Calculated properties

When the Na + Lu system (two neutral atoms in free space) (lowest state found, referenced to the free atoms) is calculated with scalar-relativistic LDA (remark: not checked against measurements), the interatomic potential at 1.2 Å is 39.70 eV, the interatomic potential at 1.3 Å is 27.06 eV, the interatomic potential at 1.4 Å is 18.65 eV, the interatomic potential at 1.5 Å is 12.80 eV, the interatomic potential at 1.6 Å is 8.853 eV and the interatomic potential at 1.8 Å is 4.439 eV.
When the Cl + V system (two neutral atoms in free space) (lowest state found, referenced to the free atoms) is calculated with scalar-relativistic ωB97M-V (remark: not checked against measurements), the interatomic potential at 1.8 Å is -2.247 eV and the interatomic potential at 2 Å is -3.922 eV.
When the He + I system (two neutral atoms in free space) (lowest state found, referenced to the free atoms) is calculated with scalar-relativistic CCSD(T) (remark: not checked against measurements), the interatomic potential at 0.1 Å is 7089.9 eV, the interatomic potential at 0.125 Å is 4905.1 eV, the interatomic potential at 0.15 Å is 3589.4 eV, the interatomic potential at 0.2 Å is 2149.0 eV, the interatomic potential at 0.25 Å is 1384.8 eV and the interatomic potential at 0.3 Å is 926.2 eV.
We ran scalar-relativistic Hartree-Fock on the B + Ne system (two neutral atoms in free space) (lowest state found, referenced to the free atoms) (remark: not checked against measurements) and found that its interatomic potential at 0.6 Å is 87.85 eV, its interatomic potential at 0.7 Å is 48.97 eV, its interatomic potential at 0.8 Å is 28.41 eV, its interatomic potential at 0.9 Å is 17.02 eV, its interatomic potential at 1 Å is 10.71 eV and its interatomic potential at 1.1 Å is 7.156 eV.